DFT results

[r²SCAN] orthorhombic nickel monogermanide, (001) biaxial strain, ε = -1%: longest Ni bond length in the first coordination shell = 2.863 Å, relative change in the (001) interplanar spacing = 1.242 %
[r²SCAN] NbNi2 (space group No. 71), (001) biaxial strain, ε = +2.4%: longest Ni bond length in the first coordination shell = 2.872 Å, relative change in the (001) interplanar spacing = -1.814 %